PET-OMat-S (machine-learned potential) gives monoclinic V$_2$WZrC$_4$ in C2/m (remark: without LO-TO splitting) a highest-frequency Γ mode without LO–TO splitting of 665 cm-1. r2SCAN meta-GGA gives monoclinic MnCuSrGe$_2$ in C2 (remark: not the ground state; doubtful) a formation energy of -0.42 eV/atom. r2SCAN+D3(BJ) predicts that romarchite (SnO) (ε_[110] = +2.4%, uniaxial) has a strain-induced change in total energy of 5.631 meV atom⁻¹ and a uniaxial stress σ (positive in tension) of 4.332 GPa. DD-PBE0 predicts that CaTiAs2O8 in C2/m has an E$_{onset}$ (α = 10 μm⁻¹) of 5.794 eV, a reflectance at 589 nm of 8.542 %, a real part of the complex refractive index at 589 nm of 1.826, an Im(ñ) at 589 nm of 0.000, a real part of the complex refractive index at 193 nm of 2.280 and an Im(ñ) at 193 nm of 0.770.